First-principles data

According to r²SCAN on HSE06 geometries, a niobium-on-zirconium substitution next to fluorine in an interstitial position in m-zirconia (charge -2, spin 1, about C1 symmetry, nucleus: Zr with 7 O at 2.03 to 2.30 Å, 3.39 Å from the atom with the most spin) has a net spin on the atom (in its Voronoi cell) of 0.011 electrons.